PrMn2SiGe in Cmcm was studied in HSE06 hybrid DFT (remark: doubtful: it includes the strain energy of another functional's geometry), where its energy of mixing from PrMn2Si2 and PrMn2Ge2 in the I4/mmm structure equals 16.82 meV/atom.